First-principles data

Cu4InAu3Sn4 (space group P4mm), +1.6% biaxial strain in the (001) plane | WC | computed band gap 0.00 eV
cubic Si₅Ge₃ (space group P4̄3m), under uniaxial strain of -2.25% in the [110] direction, other dimensions fixed | GFN1-xTB (tight binding) (remark: doubtful: the gap is so narrow that the bands may be crossed or inverted) | computed smallest direct gap 0.099 eV